Ba2MnB6O12 (R-3), (01-15) surface, ending in O over O, O and B, from the bulk band edges by DFT-HSE06 => ionization energy 5.83 eV